hexagonal La2O3 in No. 164, Hf–N defect pair (Hf_La–N_O), charge +1, spin 1/2, on the O site with 6 La at a mean 2.73 Å, about C1 symmetry, nucleus: N with 1 Hf at 2.32 Å, 1 O at 2.63 Å and 5 La at 2.65 to 3.28 Å, part of the defect and with the most spin by HSE06 (remark: this charge is never the stable one) => net p spin on the atom (in its PAW sphere) 0.519 electrons
monoclinic HfO2, Ti–N defect pair (Ti_Hf–N_i), charge +2, spin 1/2, about C1 symmetry, nucleus: N with 2 O at 1.35 to 1.36 Å, 3 Hf at 2.43 to 2.93 Å and 1 Ti at 2.59 Å, part of the defect and with the most spin by HSE06 => net p spin on the atom (in its PAW sphere) 0.503 electrons
baddeleyite (ZrO2), C–Ca defect pair (C_O–Ca_Zr), charge -1, spin 1/2, on the O site with 3 Zr at a mean 2.09 Å, about C1 symmetry, nucleus: O with 1 C at 1.44 Å and 3 Zr at 2.22 to 2.25 Å, 1.44 Å from the atom with the most spin by HSE06 => net p spin on the atom (in its PAW sphere) 0.046 electrons
wurtzite GaN in No. 186, Ca–Si defect pair (Ca_Ga–Si_Ga), charge +1, spin 1/2, about C1 symmetry, nucleus: N with 3 Ga at 1.96 to 1.98 Å and 1 Ca at 2.26 Å, with the most spin by HSE06 => net p spin on the atom (in its PAW sphere) 0.506 electrons
beta-Ga2O3 in No. 12, C–Li defect pair (C_O–Li_Ga), charge +1, spin 1/2, on the Ga site with 6 O at a mean 2.00 Å and the O site with 4 Ga at a mean 2.01 Å, about Cs symmetry, nucleus: O with 4 Ga at 1.85 to 2.09 Å, 3.87 Å from the atom with the most spin, mean of 2 alike by HSE06 (remark: this charge is never the stable one) => net p spin on the atom (in its PAW sphere) 0.004 electrons